DFT results

Crystal; Symmetry; Case; Theory; Remark; Result
Y3RhIn2Al3; P31m; Fe incorporated on the Al sublattice, 1 of 9 replaced; DFT-PBEsol; -; substitution energy 1.79 eV
Hf2CrSi2; P4/mbm; Ti substituting for Cr, 1 in 6; N12; -; substitution energy -0.67 eV
FeCo2Ni4; R3m; -; DFT-r2SCAN; -; lowest optical phonon at the zone centre (negative if imaginary) 60.52 cm⁻¹
KRbReBr6; F-43m; -; DFT-PBEsol; not the ground state; "shear modulus (Hill average) 7.05 GPa; Young's modulus (Hill average) 18.08 GPa; highest zone-centre vibration of the computed cell 216.5 cm⁻¹; largest spin moment on one atom 2.297 μB; Poisson's ratio (Hill average) 0.283; longitudinal speed of sound in a polycrystal 2.228 km/s"